First-principles data

Q: What does r²SCAN give for wurtzite ZnO with Se on 8.33% of the anion sites (stress-free, Zn48O44Se4 cell) (remark: the same calculation in r2SCAN+rVV10 missed its lab check)?
A: The optical dielectric constant normal to the c-axis is 4.62 and the high-frequency dielectric constant parallel to the c axis is 4.83.

Task: estimate the r2SCAN+rVV10 result for wurtzite AlN with B on 4.17% of the cation sites ((0001) film at -3% biaxial strain, one quasi-random Al46B2N48 cell) (remark: this method missed its lab check).
Answer: optical dielectric constant normal to the c-axis 4.16 and high-frequency dielectric constant parallel to the c axis 4.43

Task: estimate the LDA result for wurtzite Al₀.₆₇Sc₀.₃₃N doped with 16.7% Ga on the cation sites ((0001) film at +2% biaxial strain, one quasi-random Al24Sc16Ga8N48 cell) (remark: the same calculation in r2SCAN+rVV10 missed its lab check).
Answer: optical dielectric constant normal to the c-axis 5.62 and high-frequency dielectric constant parallel to the c axis 5.96

Q: What does r²SCAN give for wurtzite GaN doped with 33.3% Y on the cation sites ((0001) film at -3% biaxial strain, one quasi-random Ga32Y16N48 cell) (remark: the same calculation in r2SCAN+rVV10 missed its lab check)?
A: The optical dielectric constant normal to the c-axis is 5.94 and the high-frequency dielectric constant parallel to the c axis is 6.06.

Q: What does r2SCAN+rVV10 give for wurtzite Ga₀.₇₅Sc₀.₂₅N doped with 25% Al on the cation sites (stress-free, one quasi-random Ga24Sc12Al12N48 cell) (remark: this method missed its lab check)?
A: The optical dielectric constant normal to the c-axis is 5.36 and the high-frequency dielectric constant parallel to the c axis is 5.53.

Q: What does HSE06 give for wurtzite ZnO with Ca on 41.7% of the cation sites (stress-free, one quasi-random Zn28Ca20O48 cell) (remark: the same calculation in r2SCAN+rVV10 missed its lab check)?
A: The optical dielectric constant normal to the c-axis is 3.39 and the high-frequency dielectric constant parallel to the c axis is 3.39.

Task: estimate the r²SCAN result for wurtzite AlN with Zr on 12.5% of the cation sites and compensating vacancies on 4.17% of the cation sites (stress-free, one quasi-random Al40Zr6N48 cell) (remark: the same calculation in r2SCAN+rVV10 missed its lab check).
Answer: optical dielectric constant normal to the c-axis 4.68 and high-frequency dielectric constant parallel to the c axis 4.86

Q: What does HSE06 give for indium- and yttrium-codoped wurtzite AlN, with 12.5% and 12.5% of cation sites occupied, respectively (stress-free, one quasi-random Al36In6Y6N48 cell) (remark: the same calculation in r2SCAN+rVV10 missed its lab check)?
A: The optical dielectric constant normal to the c-axis is 4.70 and the high-frequency dielectric constant parallel to the c axis is 4.87.

Task: estimate the GGA-PBEsol result for wurtzite AlN with Ca on 16.7% of the cation sites and Hf on 16.7% of the cation sites ((0001) film at -3% biaxial strain, one quasi-random Al32Ca8Hf8N48 cell) (remark: the same calculation in r2SCAN+rVV10 missed its lab check).
Answer: optical dielectric constant normal to the c-axis 5.44 and high-frequency dielectric constant parallel to the c axis 5.63

Q: What does LDA give for wurtzite AlN with Dy on 33.3% of the cation sites (stress-free, one quasi-random Al32Dy16N48 cell) (remark: the same calculation in r2SCAN+rVV10 missed its lab check)?
A: The optical dielectric constant normal to the c-axis is 5.72 and the high-frequency dielectric constant parallel to the c axis is 5.81.

Task: estimate the r2SCAN+rVV10 result for wurtzite Ga0.75Sc0.25N with La on 2.08% of the cation sites (stress-free, one quasi-random Ga35Sc12LaN48 cell) (remark: this method missed its lab check).
Answer: optical dielectric constant normal to the c-axis 5.79 and high-frequency dielectric constant parallel to the c axis 5.91

Task: estimate the r2SCAN+rVV10 result for wurtzite Al0.75Sc0.25N with Zr on 12.5% of the cation sites and compensating vacancies on 4.17% of the cation sites (stress-free, one quasi-random Al28Sc12Zr6N48 cell) (remark: this method missed its lab check).
Answer: optical dielectric constant normal to the c-axis 5.30 and high-frequency dielectric constant parallel to the c axis 5.56